Computed values

Crystal	Symmetry	Method	Result
paramelaconite (Cu4O3)	-	DFT-r2SCAN	electron mass m* in the basal (ab) plane 2.8 m_0; electron m* (∥ c) 4.7 m_0
monoclinic BaF4	P21/m, monoclinic	DFT-r2SCAN	me* (20° from [101]) 1.2 m_0
Ca2ThSi8O20	I422	DFT-r2SCAN	electron mass m* in the basal (ab) plane 0.56 m_0; electron m* (∥ c) 0.53 m_0
orthorhombic C17H14O3	Cmc21, orthorhombic	r²SCAN+rVV10	electron mass parallel to the a-axis 3.2 m_0; electron m* (∥ c) 6.0 m_0; effective electron mass in the b direction 6.7 m_0
BaAgSb	P-6m2	r²SCAN+rVV10	electron mass m* in the basal (ab) plane 0.43 m_0; electron m* (∥ c) 2.3 m_0
rhombohedral Mn3Na2Br6Cl2	R-3m, rhombohedral	r²SCAN+U+rVV10	electron mass m* in the basal (ab) plane 1.9 m_0
SrGa2Br8	C2/m	r²SCAN+rVV10	effective electron mass along a* 0.33 m_0; effective electron mass in the b direction 0.53 m_0; electron m* (∥ c) 0.66 m_0
orthorhombic InBiO3	Pnma, orthorhombic	DFT-r2SCAN	electron mass parallel to the a-axis 0.50 m_0; effective electron mass in the b direction 0.82 m_0; electron m* (∥ c) 0.85 m_0